DFT results

When the (110) surface of GeSe2 (germanium diselenide) (space group I-42d, tetragonal) (8.5 Å thick) is calculated with PBE, the CBM depth below vacuum is 4.6 eV.
When V(Sn)^× in PbSn (space group F-43m, cubic) (32-site supercell, μ_Pb at the Pb-rich limit) is calculated with PET-MAD-S 1.6 (machine-learned potential), the energy of formation is 1.2 eV.
As measured, bulk InAs (cubic, F-43m) has a band gap of 0.36 eV (300 K). We ran HSE06 on the (110) surface of InAs (indium arsenide) (4.3 Å thick) and found that its computed smallest direct gap is 2.263 eV.
Experiment gives Cu (Fm-3m) a plasma energy of 8.88 eV (Drude fit to measured dielectric function). We ran PBEsol on Cu (copper) and found that its average DOS within approximately ±0.4 eV of the Fermi level is 0.316 states/eV per atom, its isotropically averaged Drude plasma energy is 9.098 eV and its direction-averaged resistivity scaling figure of merit (ρ0λ) is 6.553 10⁻¹⁶ Ω m².
We ran PET-MAD-S 1.6 (machine-learned potential) on In2Al2AsPSb2 (space group Pm, monoclinic) and found that its V/N is 28 Å3/atom.
When the (110) surface of NaBi (space group P4/mmm, tetragonal) (4.8 Å thick) is calculated with PBEsol, the average nearest-neighbor distance ⟨dNN⟩ is 3.198 Å, the film thickness measured between the outermost atomic centers is 2.657 Å and the closest atom–atom distance is 3.067 Å.
When SnGeO4 (space group Pnc2) is calculated with LDA (VWN) (remark: doubtful: it includes the strain energy of another functional's geometry), the mixing energy relative to SnO2 and GeO2 in the Pbcn structure is 35.57 meV/atom.
When the (110) surface of chalcopyrite copper indium diselenide (8.3 Å thick) is calculated with PBEsol (remark: doubtful: it includes the strain energy of another functional's geometry), the surface energy per unit area is 0.4 J m-2.